Simulation summary

CaLiBi (space group #194) / rMS-RPBEl (remark: doubtful: the gap is so narrow that the bands may be inverted) / hole effective mass (harmonic mean over directions): 0.077 m_e
MgCdHg2Se4 (space group #160) / PET-MAD-S 1.6+D3(BJ) (machine-learned potential) / incompressibility: 49 GPa
CSe2 (space group Pa-3) / DFT-LDA (remark: doubtful: it includes the strain energy of another functional's geometry) / E_form: 1.57 eV/atom
Co2Cu2In2BiSb (space group #1) / r2SCAN meta-GGA / V/N: 17.2 Å^3/atom
sodium metatantalate (space group #65) / DFT-LDA / hole effective mass (harmonic mean over directions): 2.067 m_e
Rb2LiAsF6 (space group #225), -3.6% strain applied along the [001] axis / AM05 / V/N: 15.0 Å^3/atom
β-cristobalite SiO2 (space group I-42d), +2.4% biaxial strain in the (100) plane, other dimensions held / HSE06 hybrid DFT / conduction-band effective mass: 0.57 m_e [lab value: SiO2 (amorphous): electron mass 0.5 m_e (film, tunnelling effective mass, thermally grown thin oxide, Fowler-Nordheim tunnelling)]
Ti8Co6PdPt (space group #10) / GGA-PBEsol (remark: doubtful) / V/N: 13.4 Å^3/atom
Ni12Ag3Sn (space group P4/mmm) / optB88-vdW / magnetization M: 0.26 μB per atom
NbRh2Co (space group #123) / SevenNet-0 (machine-learned potential) / incompressibility: 252 GPa
Pd3Ge4 (space group C2/m) / r2SCAN meta-GGA / density of states N(E) averaged over approximately EF ± 0.2 eV: 0.325 states/eV per atom
Cu2CdSnTe4 (space group I-42m) / optB88-vdW (remark: doubtful: it includes the strain energy of another functional's geometry) / E_form: -0.19 eV/atom
KNaBeGeCl6 (space group #146), (0001) plane strained biaxially by +2% / HSE06 hybrid DFT / a: 6.952 Å / cell parameter along the c axis: 21.34 Å / density ρ: 1.988 g/cm3 / average nearest-neighbor distance: 2.321 Å / shortest Na nearest-neighbour distance: 2.886 Å / distance from Na to its farthest first-shell neighbor: 2.982 Å
Y3Sc2In2N7 (space group #139) / r2SCAN meta-GGA / V/N: 13.3 Å^3/atom
C5OsSe5 (space group #15), at the lattice parameters of C5FeSe5 / r²SCAN+rVV10 / conduction-band effective mass: 1.84 m_e
AuIn2 (space group #225), (110) plane strained biaxially by -1.5% / r2SCAN meta-GGA (remark: doubtful) / strain energy: 1.459 meV/atom